Computed values

[GGA-PBE] B3NP2 (Imm2, orthorhombic), +2% biaxial strain in the (100) plane: hole mass (harmonic mean over directions) = 0.294 m_e
[GGA-PBEsol] LaLuAl2O6 (lanthanum lutetium aluminum oxide) (P4/nbm, tetragonal): hole mass (harmonic mean over directions) = 1.127 m_e
[GFN1-xTB (tight binding)] ordered Ge0.5Si2.5N4 (Pm, monoclinic), +2% uniaxial strain along [010]: hole mass (harmonic mean over directions) = 1.801 m_e, energy relative to the unstrained cell = 4.356 meV/atom, uniaxial stress, positive in tension = 6.038 GPa
[GLLB-SC] BeZnS2 (beryllium zinc sulfide) (P3m1, trigonal): hole mass (harmonic mean over directions) = 0.607 m_e
[GGA-PBEsol] tetragonal BaTiO3 (P4mm, tetragonal), +1.6% uniaxial strain along [001] (remark: doubtful): hole mass (harmonic mean over directions) = 1.282 m_e
[RPBE] Mn2P2O7 (P21/c, monoclinic), +0.8% biaxial strain in the (001) plane (remark: not the ground state): hole mass (harmonic mean over directions) = 1.600 m_e, largest spin moment on one atom = 4.578 μB
[vdW-DF-C09] ordered WS0.5Se1.5 (P3m1, trigonal): hole mass (harmonic mean over directions) = 0.786 m_e
[r²SCAN] CsRbPtCl6 (cesium rubidium platinum chloride) (F-43m, cubic), at 8 GPa: hole mass (harmonic mean over directions) = 2.418 m_e